Calculated properties

transition-state theory on rev-vdW-DF2//r2SCAN+rVV10 run on amorphous SiO2 with 4.1 OH per nm², reaction C3H9Si* + H2O → C3H10OSi + H* at a full inhibitor layer of (dimethylamino)trimethylsilane (bound by SiMe3(NMe2) + H* → SiC3H9* + C2H7N; 2.8 per nm²), 1.45 nm² cell, gas at 10 Pa (remark: r2SCAN+rVV10 missed its lab check on layers' densities and losses; one patch of a glass that a learned potential made; the loss may only thin the layer; the slab has a lower form) finished: log10 of the net rate per site in s⁻¹, ignoring competing reactions (150 °C) = -13.5, log10 of the net rate per site in s⁻¹, ignoring competing reactions (250 °C) = -10.8, log10 of the net rate per site in s⁻¹, ignoring competing reactions (350 °C) = -8.9, log10 of the net rate per site in s⁻¹, ignoring competing reactions (450 °C) = -7.6